{"compound": "Ag₂TeI₄", "space_group": "No. 87", "method": "DFT-HSE06", "calculated least direct gap [eV]": 2.37, "calculated band gap with spin-orbit coupling [eV]": 2.28, "calculated least direct gap with spin-orbit coupling [eV]": 2.30}
{"compound": "NaInI₂", "space_group": "No. 160", "method": "DFT-HSE06", "calculated least direct gap [eV]": 3.15, "calculated band gap with spin-orbit coupling [eV]": 2.53, "calculated least direct gap with spin-orbit coupling [eV]": 3.02}
{"compound": "Na2Li3CuO4", "space_group": "C2/m", "method": "DFT-HSE06", "calculated least direct gap [eV]": 3.14, "calculated band gap with spin-orbit coupling [eV]": 2.58}
{"compound": "boralsilite (Al₁₆Si₂B₆O₃₇)", "method": "DFT-r2SCAN", "calculated least direct gap [eV]": 5.12}
{"compound": "Cs4AuI2Br", "space_group": "P2/m", "method": "DFT-HSE06", "calculated least direct gap [eV]": 4.03, "calculated band gap with spin-orbit coupling [eV]": 3.92, "calculated least direct gap with spin-orbit coupling [eV]": 3.96}
{"compound": "Na₂MgPo₂", "space_group": "No. 72", "method": "DFT-HSE06", "calculated least direct gap [eV]": 1.79, "calculated band gap with spin-orbit coupling [eV]": 1.06, "calculated least direct gap with spin-orbit coupling [eV]": 1.06}
{"compound": "TlSnF7", "space_group": "P21/c", "method": "DFT-HSE06", "calculated least direct gap [eV]": 4.19, "calculated band gap with spin-orbit coupling [eV]": 4.17, "calculated least direct gap with spin-orbit coupling [eV]": 4.17}
{"compound": "LaCmCl6", "space_group": "P-6", "method": "DFT-HSE06", "calculated least direct gap [eV]": 5.65, "calculated band gap with spin-orbit coupling [eV]": 5.28}
{"compound": "C9H7ClO2", "space_group": "P21/c", "method": "DFT-HSE06", "calculated least direct gap [eV]": 5.80, "calculated band gap with spin-orbit coupling [eV]": 5.77}
{"compound": "PuTa3O10", "space_group": "Fddd", "method": "r2SCAN+U", "calculated least direct gap [eV]": 2.72, "calculated band gap with spin-orbit coupling [eV]": 2.22}
{"compound": "NaPH₂", "space_group": "No. 15", "method": "DFT-HSE06", "calculated least direct gap [eV]": 3.22, "calculated band gap with spin-orbit coupling [eV]": 3.09}
{"compound": "RbKPu2Cl8", "space_group": "P2/m", "method": "DFT-HSE06", "calculated least direct gap [eV]": 3.66}